Computed values

Hg2PdRb2Cl8 (#12), neutral antisite mercury on the rubidium sublattice (Hg_Rb), 26-atom simulation cell
functional: DFT-PBEsol
total spin magnetic moment of the cell: 0.937 μ_B
maximum site-projected spin moment: 0.376 μ_B

ZrYBa2O6 (#12), substitutional sulfur on the oxygen site (S_O) (5-fold site), 1/18 substitution
functional: DFT-PBEsol
substitutional energy: 2.73 eV

Hf2TaSSe5, Nb substituting for Ta in a sheet, 1 in 5
functional: DFT (r2SCAN)
cell parameter a: 3.651 Å
b: 19.08 Å
vertical distance between the top and bottom atoms: 3.277 Å
average bond length at the dopant site (6 nearest neighbors): 2.649 Å
areal strain based on area per atom: 0.180 %

Ti2IrRh (Cmcm)
functional: r2SCAN+D3(BJ)-ATM
DOS within ~0.2 eV of EF: 0.429 states/eV per atom

Zn2HgBeS4 (#160)
functional: HSE03
calculated direct gap Eg,dir: 1.846 eV

L12 SnPd3, substitutional tungsten on the tin site (W_Sn), 1/8 substitution
functional: hybrid DFT (HSE06)
remark: doubtful: it includes the strain energy of another functional's geometry
substitutional energy: 2.83 eV

Au3BaGe (100) (#107), t_film = 11.9 Å
functional: DFT-PBEsol
calculated VBM–CBM gap: 0.00 eV

Sc5Ru4Ga (P4/mmm), (110) surface, 9.1 Å film
functional: DFT (r2SCAN)
surface formation energy: 1.92 J/m²

Sr3SeTe2 (#164)
functional: DFT-PBEsol
remark: doubtful: it relaxed to a cell whose proportions differ from the given one's by over 8%
electron effective mass m*: 0.35 m₀

BeZn3S2Se2 (R3m), (11-20) surface, 9.5 Å film
functional: r2SCAN+D3(BJ)-ATM
electron affinity χ: 3.22 eV

CaY2Ag6 (P6/mmm)
functional: PET-OMat-S (machine-learned potential)
bulk elastic modulus: 56 GPa

Cu2YLaO4 (#164)
functional: DFT-PBEsol
remark: doubtful
mh* (harmonic average over directions): 2.392 m₀

ordered K1.25Li0.75O (#215)
functional: DFT-PBEsol
ΔEf: -1.06 eV/atom

NiCuSrP2 (100) (#119), t_film = 12.0 Å
functional: DFT (LDA)
remark: doubtful: it includes the strain energy of another functional's geometry
surface formation energy: 1.23 J/m²

SrO2 (Cmcm), K substituting for Sr, 1 in 12
functional: HLE17
calculated maximum bandgap in the neighbourhood of the Fermi energy: 3.614 eV
calculated energy of the lowest unoccupied state relative to the highest occupied state: 0.000 eV

GaZr3N (110) (#63), t_film = 12.9 Å
functional: hybrid DFT (HSE06)
DOS within ~0.2 eV of EF: 0.570 states/eV per atom

CaHfO3 (Imma), neutral Ca vacancy, 30-atom cell
functional: DFT (r2SCAN)
total spin magnetic moment of the cell: 2 μ_B
maximum site-projected spin moment: 0.612 μ_B

NbTaN (010) (#11), t_film = 6.2 Å
functional: DFT-PBEsol
DOS within ~0.2 eV of EF: 0.775 states/eV per atom

Ga3Cr (#136), neutral vacancy on the gallium sublattice (V_Ga) (2-fold site), 32-atom simulation cell
functional: DFT-PBEsol
remark: doubtful: the moment doesn't fit the electron count, so bands are partly filled on this k-mesh
total spin magnetic moment of the cell: 0.853 μ_B
maximum site-projected spin moment: 0.288 μ_B

Pt3YAs (100) (#107), t_film = 4.0 Å
functional: MS-B86bl
remark: doubtful
DOS within ~0.2 eV of EF: 0.606 states/eV per atom

Zn3PtPd3Mn (#47)
functional: DFT (r2SCAN)
avg. distance from Pt to its 12 NNs: 2.742 Å

Sn2InNi8 (#71)
functional: DFT (r2SCAN)
volume per atom: 13.4 Å3/atom

Ni2PdPt2Fe5 (110) (#123), t_film = 5.6 Å
functional: hybrid DFT (HSE06)
remark: doubtful
DOS spin polarization near EF: -31.59 %

V2MoGe6 (C222)
functional: BLYP
DOS within ~0.2 eV of EF: 0.524 states/eV per atom

Mo4WS8Se2 (#8), substitutional rhenium on the molybdenum site (Re_Mo) (site 3 of 4), 1/12 substitution
functional: rVV10
remark: doubtful: it relaxed to a cell whose proportions differ from the given one's by over 8%
calculated energy of the lowest unoccupied state relative to the highest occupied state: 0.000 eV

RuIr4 (I4/m), (110) surface, 8.5 Å film
functional: SCAN+rVV10
calculated VBM–CBM gap: 0.00 eV

MgLa2CoC (P4/mmm), P substituting for C, 1 in 6
functional: BEEF-vdW
DOS within ~0.4 eV of EF: 0.765 states/eV per atom

zinc sulphide (#156), substitutional magnesium on the zinc site (Mg_Zn) (site 5 of 8), 1/24 substitution
functional: DFT (r2SCAN)
cell parameter a: 3.817 Å
c: 24.98 Å
average bond length at the dopant site (4 nearest neighbors): 2.421 Å
relative change in mean atomic volume: 0.638 %

SnPdSe3, substitutional bismuth on the selenium site (Bi_Se) (next to 3 Pd) in a sheet, 1/12 substitution
functional: DFT (LDA)
remark: doubtful: it includes the strain energy of another functional's geometry
substitutional energy: 0.53 eV

GaAl3Ni8Ti2Sc2 (#8)
functional: hybrid DFT (HSE06)
calculated VBM–CBM gap: 0.00 eV

GdCu, (110) film, about 12 Å thick, with Mg for the outermost Cu
functional: DFT-PBEsol
magnetization M: 3.66 μ_B/atom

Ti5Ge2Bi (#69)
functional: DFT (r2SCAN)
cell parameter a: 9.555 Å
b: 9.557 Å
c: 12.14 Å